At the PBEsol level, the (110) surface of YPtGa4 (space group Cmcm) (8.1 Å film) shows a density of states within about 0.2 eV of the Fermi level of 0.475 states/eV per atom.

At the PBEsol level, the neutral Yb vacancy (VYb) in cubic YbHg (space group No. 221) (32-atom cell, Yb-rich growth conditions) shows a formation energy of 2.15 eV.

At the r2SCAN level, orthorhombic HfSn<sub>2</sub>GeO<sub>8</sub> (space group No. 65) shows a volume of 11.5 Å³/atom.

At the HSE06 level, a Ga substitutional on Co (GaCo) in a sheet of CoPtSe<sub>4</sub> (substitution level 1/6) shows a density of states within about 0.4 eV of the Fermi level of 0.359 states/eV per atom.

At the BLYP level, hexagonal Hf<sub>6</sub>MnSn<sub>2</sub> (space group No. 189) shows a density of states within about 0.4 eV of the Fermi level of 0.930 states/eV per atom.

At the PBEsol level, a Mg substitutional on Ti (MgTi) in tetragonal TiCuAl<sub>6</sub> (space group No. 123) (substitution level 1/4) shows a substitution energy of 1.36 eV.

According to r2SCAN+D3(BJ), an As substitutional on Te (AsTe) (site 2 of 3) in monoclinic HfZrSeTe<sub>3</sub> (space group No. 8) (substitution level 1/18) has a density of states within about 0.4 eV of the Fermi level of 0.171 states/eV per atom.

At the EAM (force field) level, tetragonal FePtCu<sub>2</sub> (space group No. 99) shows an elastic constant C44 of 84.74 GPa, a Poisson's ratio (Hill average) of 0.354, a longitudinal speed of sound in a polycrystal of 3.817 km/s, a transverse speed of sound in a polycrystal of 1.817 km/s and an elastic Debye temperature of 264.2 K.